{"compound": "tetragonal Hg2GeSiS4", "space_group": "#121", "method": "r2SCAN+rVV10", "mean atomic volume [Å^3/atom]": 26}
{"compound": "C14 HfAl2", "space_group": "#194", "system": "(10-11) surface plane", "method": "r²SCAN", "surface formation energy [J m⁻²]": 1.9}
{"compound": "MgMo2O7", "space_group": "Pa-3", "system": "(100) surface", "method": "r²SCAN", "surface formation energy [J m⁻²]": 0.3}
{"compound": "orthorhombic C2A", "space_group": "#53", "method": "HSE06", "calculated smallest direct band-gap energy Eg,dir [eV]": 2.62}
{"compound": "triclinic OsW7Sb16O48", "space_group": "#1", "method": "r2SCANh", "calculated VBM–CBM gap [eV]": 1.7}
{"compound": "orthorhombic copper dioxide", "space_group": "#58", "system": "(010) surface plane", "method": "r2SCAN+U+rVV10", "ionization potential [eV]": 5.9}
{"compound": "trigonal Hf3TaFe8", "space_group": "#156", "method": "r²SCAN", "ρ_calc [g cm⁻³]": 11.33, "formation energy ΔEcp relative to the most competing phases [meV/atom]": 15, "cohesive energy [eV per atom]": 5.58, "D(EF) [per eV per atom]": 0.57}
{"compound": "trigonal AlSiCN", "space_group": "#156", "method": "DD-r2SCANH", "energy by which the lowest direct gap exceeds the band gap with the DD-r2SCANH functional [eV]": 1.01}
{"compound": "triclinic La7PmBi7IO32", "space_group": "#1", "method": "r²SCAN", "mean atomic volume [Å^3/atom]": 15}
{"compound": "orthorhombic cesium ditungstate", "space_group": "#18", "system": "(100) surface plane", "method": "r2SCAN+U+rVV10", "surface formation energy [J m⁻²]": 0.3}
{"compound": "hexagonal Re2BC", "space_group": "#187", "method": "r²SCAN", "B0 [GPa]": 402}
{"compound": "orthorhombic yttrium monosilicide", "space_group": "#63", "system": "(010) surface plane", "method": "r2SCAN+rVV10", "electron work function [eV]": 4.5}
{"compound": "V2Pt", "space_group": "Cmcm", "system": "face: (1 3 1)", "method": "a learned potential, on slabs that it relaxed and DFT didn't", "area-weighted surface energy of the Wulff shape (MLIP-relaxed slabs, no DFT relaxation) [J m⁻²]": 2.83, "relative area of the predominant {hkl} family on the equilibrium crystal shape (ECS), from MLIP-optimized slabs without DFT reoptimization [%]": 24, "equilibrium morphology flatness from MLFF-optimised slabs without DFT re-optimisation": 1.02, "elongation of the equilibrium crystal shape from slabs relaxed with a machine-learned potential rather than DFT": 1.13, "Wulff shape sphericity (MLIP-relaxed slabs, no DFT relaxation)": 0.97, "A({131})/A_total in the Wulff construction (slabs relaxed by MLIP only, not DFT) [%]": 24}
{"compound": "Y6ZrN6F2", "space_group": "R-3m", "method": "r²SCAN", "B0 [GPa]": 125}
{"compound": "tetragonal CaBe5N4", "space_group": "#82", "method": "r²SCAN", "r2SCAN high-frequency relative permittivity": 5.00}
{"compound": "trigonal Dy3CdO2(BH4)2Br4F", "space_group": "#143", "method": "HSE06", "remark": "4f levels left out", "calculated smallest direct band-gap energy Eg,dir [eV]": 5.18}
{"compound": "tetragonal Pd4Sb", "space_group": "#87", "system": "(231) surface plane", "method": "r²SCAN", "surface formation energy [J m⁻²]": 1.3}
{"compound": "CuAlSn2As4", "space_group": "I-42m", "system": "(211) surface", "method": "r²SCAN", "surface formation energy [J m⁻²]": 0.7}
{"compound": "ZnMo2O4", "space_group": "Pbcm", "method": "r2SCAN+U", "mean atomic volume [Å^3/atom]": 12}
{"compound": "BaCu2Si2", "space_group": "I4/mmm", "system": "(102) surface", "method": "r²SCAN", "surface formation energy [J m⁻²]": 0.8}
{"compound": "tetragonal YBiV2O8", "space_group": "#119", "method": "the study of doping limits (r2SCAN, against HSE06's band edges)", "n-type pinning energy below the CBM [eV]": 0.40}
{"compound": "tetragonal BaCo2Ge2", "space_group": "#139", "method": "r²SCAN", "modulus of rigidity (G) [GPa]": 36, "Young's modulus (Y) [GPa]": 90}
{"compound": "monoclinic hafnium titanate", "space_group": "#15", "method": "r²SCAN", "modulus of rigidity (G) [GPa]": 54, "Young's modulus (Y) [GPa]": 146}
{"compound": "trigonal SrHgSn2P2", "space_group": "#164", "method": "r2SCAN+rVV10", "modulus of rigidity (G) [GPa]": 22, "Young's modulus (Y) [GPa]": 55}